Calculated properties

formula, space group, theory, remark, magnetization M [Bohr magnetons per atom], experiment
Na2Si2O5, Ccc2, HSE06, -, 0.00, -
TaI₄, #12, HSE06+D3, -, 0.00, -
Ca₂Pd₃, #71, r2SCAN, -, 0.00, -
ordered Mg₀.₂₅Zn₀.₇₅Se, #121, HSE06, -, 0.00, -
Hg₂PbGeP₄, #82, r2SCAN, -, 0.00, -
Ta2NiRh5, Pbam, revTPSS, -, 0.00, -
LaCu₄Al, #65, r2SCAN, -, 0.00, -
C15b HfNi₅, -, r2SCAN, -, 0.24, -
NaCdAs, Pnma, r2SCAN, -, 0.00, -
MgHg2Se2S, Cmc21, r2SCAN+rVV10, -, 0.00, -
Zn₃Sb₂, #12, r2SCAN, -, 0.00, -
Ba₆In₂O, #14, r2SCAN, the magnetic order is undecided, 0.10, -
Cr2TiTe4, C2/m, r2SCAN+rVV10, -, 1.14, -
SrN₂, #139, LDA, -, 0.00, -
PtAg₃, #47, r2SCAN, -, 0.00, -
Gd₃Tl₇, #65, r2SCAN, -, 0.00, -
BeAs₂, #98, r2SCAN, -, 0.00, -
Nd₅GaTe₄, #87, r2SCAN+rVV10, 4f moments left out, 0.00, -
PtPb, #194, r2SCAN, -, 0.00, -
β-Eu₂SiO₄, -, r2SCAN, -, 2.00, "Eu2SiO4 (orthorhombic, Pnma): saturation moment per atom = 1.86 μB (single crystal, 0 K)"
Sr₃Ga₄, #71, r2SCAN, -, 0.00, -
Nd4Cu2O7, C2/m, r2SCAN+U+rVV10, 4f moments left out, 0.00, -
ordered AlSb₀.₅P₀.₅, #122, HSE06, -, 0.00, -
CsCl-type LaZn, Pm-3m, r2SCAN+rVV10, -, 0.00, -
TaRhGa, #189, r2SCAN, -, 0.00, -
K4Ni3O6, P1, r2SCAN+U, -, 0.00, -
CaPdBN, #129, r2SCAN, -, 0.00, -
antiperovskite Mn₃SnN, #221, r2SCAN, the magnetic order is undecided, 0.00, "saturation moment per atom = 0.396 μB (perovskite, ferromagnetic, per Mn atom)"
ZrO2, P-43m, r2SCAN, -, 0.00, -
Ca₅Si₂N₆, #12, r2SCAN, -, 0.00, -
MgSn₃, #221, r2SCAN, -, 0.00, -
Lu6UO12, R-3, HSE06, -, 0.00, -